| Compound | Space group | Case | Method | Remark | Result | experiment |
|---|---|---|---|---|---|---|
| CH3CH* dissociation to CH2CH* + H* on the CoSi2(110) surface exposing both Co and Si | - | - | rev-vdW-DF2 | - | C-H bond length in the transition state (breaking bond) 1.62 Å; imaginary frequency of the transition state (magnitude, rigid slab) 804 1/cm; net Bader charge on the adsorbate in the activated complex -0.87 e; ZPE difference between transition state and initial state -0.12 eV | - |
| W | Im-3m | free-standing 0.22 nm thick (110) film, 1 atomic layer | DFT (r2SCAN) | - | Fermi-level DOS per atom 1.60 states/(eV atom) | - |
| a shorted capacitor of polar (Pca21) Hf0.5Zr0.5O2 (001) between Mo-ended MoN(0001) electrodes | - | 8 cation planes thick, ordered alloy, NiAs-type MoN strained to fit the film, abrupt single-domain model, polarization counted from cubic fluorite | RPBE on r2SCAN+rVV10 geometries | not checked against measurements; the electrode is strained by up to 8.1% | E⊥ in the film (normal to the film plane, negative if opposing P) 4.1 MV/cm | - |
| 4H-SiC | #186 | interstitial oxygen next to interstitial carbon, 4H polytype, charge 0, C1 symmetry, local vibrational mode: the 3rd highest of 6, shared by the defect's C and O | RPBE at r2SCAN's lattice | - | harmonic frequency 1003 1/cm | - |
| aqueous [VO(C2O4)(OH)(H2O)2] | - | distorted octahedral, singlet, ligand bound by 2 carboxyl O; ligand, in any protonation state: oxalate | ωB97M-V/SMD//B3LYP-D4 with no outer waters | - | partial charge on V from IAO population analysis 1.49 e; intrinsic atomic orbital charge on the oxalate ligand -1.21 e; mean net charge per inner-sphere water molecule in the intrinsic atomic orbital basis 0.17 e; intrinsic atomic orbital (IAO) charge of the hydroxo ligand -0.25 e; net charge on the oxo O atom from IAO population analysis -0.37 e; highest IAO charge on any H atom 0.455 e | - |
| a-InGaZnO (In:Ga:Zn = 10:1:1) | - | O atom (bonded to 4 In; 3.44 Å from the defect) at an O vacancy (charge 0; the missing O was bonded to 2 In and 1 Ga; nearest metals In at 1.7 Å, In at 1.8 Å, Ga at 2.2 Å, In at 3.6 Å and Zn at 3.8 Å) | DFT (r2SCAN) | not checked against measurements; a learned potential made the glass; it may ionize in a larger cell; with the core hole its sign may differ | O 1s BE shift (initial state only) vs. mean O BE of the defect-free film -0.29 eV; initial-state O 1s core-level binding energy shift relative to the same atom in the defect-free structure -0.14 eV | - |
| a-InGaZnO (In:Ga:Zn = 2:1:3) | - | Zn atom (bonded to 4 O; 2.46 Å from the defect) at interstitial H (charge -1; as a hydroxyl; nearest metals Zn at 2.4 Å, Zn at 2.5 Å, In at 2.6 Å, In at 2.6 Å and In at 2.7 Å) | DFT (r2SCAN) | such values missed their lab check; a learned potential made the glass; metals trap two of the electrons, and in HSE06 such forms are almost never as stable as charge +1; includes a lasting rearrangement of the glass; the sign means little, as η is near 1 | ⁶⁷Zn quadrupole coupling C_Q (eQV_zz/h) 16.4 MHz; electric field gradient asymmetry parameter 0.95 | - |
| C at the Σ7 (321)[-111] symmetric tilt grain boundary in fcc Ir | - | interstitial, 3.62 solute atoms per nm² | LAK + Landauer transport | the same calculation in r2SCAN missed its lab check on pure metals' clean boundaries; the functionals differ widely on the added resistance; may not be converged | segregation-induced change in GB specific resistance -0.107 fΩ m²; resistance–area product (RA) 0.709 fΩ m²; average probability of electron reflection 58.3 %; areal Landauer conductance 0.8226 ×10¹⁵ S/m² | - |
| the reaction CH3C(C)C(CH2)O* → CH3C(C)C(CH)O* + H* on Ru(0001) | - | - | optB88-vdW//rev-vdW-DF2 | not checked against measurements | reaction energy with each species adsorbed separately 0.14 eV | - |
| wurtzite AlN alloyed with Ga at 50% of the cation sites | - | cell and ions relaxed to zero stress, single Al24Ga24N48 SQS cell | r2SCAN+rVV10 | - | mean Z*⊥(Al), perpendicular to c 2.57 e; mean transverse (Born) effective charge Z*T of Al for displacement and polarization along c 2.71 e; mean Z*⊥(Ga), perpendicular to c 2.58 e; mean transverse (Born) effective charge Z*T of Ga for displacement and polarization along c 2.71 e; mean Z*⊥(N), perpendicular to c -2.57 e; mean transverse (Born) effective charge Z*T of N for displacement and polarization along c -2.71 e | - |
| δ-Ni2Al3 | - | - | RPBE//rev-vdW-DF2 | - | E_f -0.6 eV per atom | formation enthalpy = -67.5 kcal/mol (298 K) |
| Hf2Si2O5N2 glass | - | reaction Si-O + H2O → Si-OH + H-O of one molecule with one Si-O bond, at a single typical bond 1.59 Å long, where the attacked silicon has 4 Si–O bonds and the leaving oxygen has 1 O–Si and 1 O–Hf bonds 129° apart | transition-state theory on r2SCAN+rVV10 | not checked against measurements; a learned potential made the glass; other bonds change too; includes the molecule's move from another atom, where it may react more easily; the attacked bond doesn't fully break; no tunnelling or back reaction | log10 prefactor (s⁻¹, incl. ZPE term, 25 °C) 14.3; log10 prefactor (s⁻¹, incl. ZPE term, 400 °C) 13.8; log10 prefactor (s⁻¹, incl. ZPE term, 900 °C) 13.6 | - |